Simulation summary

the reaction SiHOC(CF3)(CHC(CF3)(O))* → hfac* + SiH* on Ru(0001), hfac: hexafluoroacetylacetonate by rev-vdW-DF2 (remark: not checked against measurements) → reaction energy relative to isolated adsorbed species, without coadsorbate interactions -0.12 eV